Computed values

When Cu2SeBr2 in Pmmm is calculated with r²SCAN+D4, the density of states within about 0.2 eV of the Fermi level is 0.843 states/eV per atom.
When rhombohedral Bi₂RuFeO₆ in R3, #146 (+3.6% uniaxial strain along [0001]) is calculated with PBE+U, the density of states within about 0.2 eV of the Fermi level is 0.445 states/eV per atom, the spin polarisation near the Fermi level is -77.33 % and the largest spin moment on one atom is 4.076 μB.
We ran vdW-DF-cx on Cu4PtNi2Al in R-3m (at 6 GPa) and found that its density of states within about 0.2 eV of the Fermi level is 0.493 states/eV per atom.
When Ru2Pt in P-3m1 is calculated with r²SCAN, the density of states within about 0.2 eV of the Fermi level is 1.060 states/eV per atom.